First-principles data

With learned potential, on a structure that it relaxed and DFT didn't, we obtain for ScCuGe(11$\bar{2}$1) surface (space group #189) a machine-learning force field (MLFF) adsorption energy ΔE$_{ads}$ of O at a geometry relaxed only with the MLFF of -2.07 eV.
With learned potential, on a structure that it relaxed and DFT didn't, we obtain for CaY$_2$Cu$_3$Si$_3$(0001) surface (space group #187) a machine-learning force field (MLFF) adsorption energy ΔE$_{ads}$ of O at a geometry relaxed only with the MLFF of -1.63 eV.